Computed values

Sr3Cu2Ge3 [Cmcm] | r2SCAN | phonon-limited resistivity at 300 K: 87.2 μΩ cm
TiVSnC [P63mc] | r²SCAN+rVV10 (remark: the magnetic order is undecided) | largest atomic moment: 0.44 μB | magnetisation: 0.00 T | size of the spin polarisation at Fermi level: 0.00 % | lead of parallel spins over the best other order: -1 meV per magnetic atom
Cu2MnSe4 [Imma] | r2SCAN | magnetic moment: 0.40 μB per atom
BaCd4Ge2 [Cmmm] | isotropic Eliashberg theory in PBEsol | superconducting temperature by isotropic Eliashberg theory: 0.2 K
Mg3WO6 [R-3] | HSE06 (remark: with a line 89% as strong at 215 cm⁻¹) | frequency of the strongest infrared line in HSE06: 614 cm⁻¹
Mg3ZnO4 [Cm] | r2SCAN | lattice thermal conductivity in its best direction at 300 K by the Boltzmann equation in r2SCAN: 41.41 W/(m K)
half-Heusler MgPtSb [F-43m] | r2SCAN | density: 9.10 g/cm³ | energy above competing phases: -100 meV/atom | cohesive energy: 4.09 eV/atom | states at Fermi level: 0.40 per eV per atom
AuAsO4 [C2/c] | HSE06 | calculated least direct gap: 3.77 eV
CuAl2-type iron hemiboride (1 1 1) | r2SCAN | work function: 4.31 eV; vs lab value: Fe2B (I4/mcm): work function 3.3 eV
Ca4Mg3H14 [P-62m], gap: G0W0, wavelength: 589, thickness: 500 | r2SCAN | calculated Kane energy of the transition across the least direct gap: 0.12 eV
NaSr3IrO6 [R-3c] | r2SCAN | formation energy: -2.33 eV per atom
YHf2N2 (1 0 3) [Immm] | r2SCAN | surface energy: 1.45 J/m²
BaCo2Ge2 [I4/mmm] | PBEsol | formation energy: -0.43 eV per atom
BaAsF [Cmcm] | r²SCAN+rVV10 | calculated band gap: 0.00 eV
Ge5Te6 [R-3m] | r²SCAN+D4 (remark: without scattering by electrons; metallic, and in good metals electrons carry most of the heat; the lattice part leaves out scattering by electrons, so may be too high) | electronic thermal conductivity by Wiedemann Franz at 300 K (r2SCAN): 6.90 W/(m K) | mean lattice thermal conductivity with one isotope of each element at 300 K by the Boltzmann equation in r2SCAN: 1.68 W/(m K) | lattice thermal conductivity in r2SCAN with dispersion forces at 300 K in the best direction: 2.2 W/(m K)
strontium gallium tantalate (1 1 0) [I4/m] | r2SCAN | surface energy: 1.38 J/m²
Ge2Se3 [P2_1/c] | HSE06 with spin-orbit coupling | band gap by HSE06 with spin-orbit coupling: 0.96 eV | inversion energy by HSE06 (negative if inverted): 1.71 eV | topological band gap by HSE06: 0.00 eV
SbAs3Se6 [P2_1/m] | HSE06 | calculated least direct gap: 1.08 eV
Li5Mg2Ag5 (2 0 1) [C2/m] | r2SCAN | work function: 3.12 eV
Co3Ni7 (5 1 0) [C2/m] | r2SCAN | work function: 4.94 eV
Mg2RuSn [F-43m] | r2SCAN | root-mean-square Fermi velocity: 5.74 10⁵ m/s
Ga4Te [I4/m] | r²SCAN+rVV10 | calculated band gap: 0.00 eV
CuZn2AlSe4 [I-42m], (101) surface | r²SCAN+rVV10 | surface energy: 0.65 J/m²
SrLa2Te4 (1 0 0) [I-42d] | r²SCAN+rVV10 | surface energy: 0.65 J/m²